First-principles data

According to r2SCAN+rVV10, orthorhombic BaSr3S4 (Cmmm, orthorhombic) has a m_e*[010] of 0.45 m_e, a conduction-band effective mass along c of 0.45 m_e and an effective mass of electrons along the crystallographic a axis of 0.46 m_e.